First-principles data

* Ti2Ta2Ru2Co3Ni3 (P1): r2SCAN+rVV10 (remark: doubtful: it includes the strain energy of another functional's geometry) formation energy from the elements -0.2 eV per atom
* cubic La$_2$SbSe (Fd$\bar{3}$m, no. 227): r²SCAN formation energy from the elements -1.9 eV per atom
* HfNiSi3 (P2/m): DFT-LDA (remark: doubtful: it includes the strain energy of another functional's geometry) formation energy from the elements -0.6 eV per atom
* Cu2CdTiTe4 (I-42m): AM05 formation energy from the elements -0.1 eV per atom
* Ba3SrCo2O9 (P-3m1): GGA-PBEsol formation energy from the elements -1.9 eV per atom
* trigonal SnTaS$_2$Se$_2$ (P$\bar{3}$m1, no. 164): optB86b-vdW (remark: doubtful: it includes the strain energy of another functional's geometry) formation energy from the elements -0.6 eV per atom
* orthorhombic Al$_3$Ni$_3$MoNb (Pmm2, no. 25): MACE-MPA-0 (machine-learned potential) formation energy from the elements -0.2 eV per atom
* trigonal Sn$_3$TaSSe$_7$ (P3m1, no. 156): SCAN+rVV10 formation energy from the elements -0.4 eV per atom
* VMnFe (P4/nmm): DFT-LDA (remark: doubtful: the cell isn't fully relaxed) formation energy from the elements -0.1 eV per atom
* monoclinic BiSb$_3$Te$_6$ (C2/c, no. 15): PET-OMat-S (machine-learned potential) formation energy from the elements 0.0 eV per atom
* tetragonal Cu$_4$S$_3$ (I4$_1$/amd, no. 141): GGA-PBEsol formation energy from the elements -0.1 eV per atom
* rhombohedral Pt$_6$Pd (R$\bar{3}$m, no. 166): MS-PBEl (remark: doubtful: it includes the strain energy of another functional's geometry) formation energy from the elements 0.1 eV per atom
* In2ZrI6 (R-3): LAK (remark: doubtful: it includes the strain energy of another functional's geometry) formation energy from the elements -1.1 eV per atom
* Sc6SnTe4S (C2/m): optB88-vdW (remark: doubtful: it includes the strain energy of another functional's geometry) formation energy from the elements -1.2 eV per atom
* monoclinic InKCs$_2$Cl$_4$ (Cm, no. 8): WC formation energy from the elements -1.9 eV per atom
* tetragonal NbTaS (P4mm, no. 99): MS2 (remark: doubtful: it includes the strain energy of another functional's geometry) formation energy from the elements -0.7 eV per atom
* orthorhombic PbRhHf (Pnma, no. 62): HSE formation energy from the elements -0.5 eV per atom
* AuSn4Sb (R-3m): r²SCAN formation energy from the elements 0.1 eV per atom
* rhombohedral ordered PbS$_{0.25}$Te$_{0.75}$ (R$\bar{3}$m, no. 166), R3m site ordering, fraction of unlike pairs = 12%: SOGGA (remark: doubtful: it includes the strain energy of another functional's geometry) formation energy from the elements -0.4 eV per atom
* tetragonal WTi$_2$Zr (P4/mmm, no. 123): PET-MAD-S 1.6 (machine-learned potential) formation energy from the elements 0.0 eV per atom
* MnFePtNi (Imm2): HSE (remark: doubtful: it relaxed to a cell whose proportions differ from the given one's by over 8%) formation energy from the elements -0.4 eV per atom
* tetragonal NiRb$_2$H$_4$ (I4/mmm, no. 139): GGA-PBEsol formation energy from the elements -0.2 eV per atom
* VGa (Cmcm): RPA@r2SCAN (remark: doubtful: it includes the strain energy of another functional's geometry) formation energy from the elements -0.2 eV per atom
* monoclinic La$_3$NOS$_2$ (C2/m, no. 12): MACE-MPA-0+D3(BJ) (machine-learned potential) formation energy from the elements -2.5 eV per atom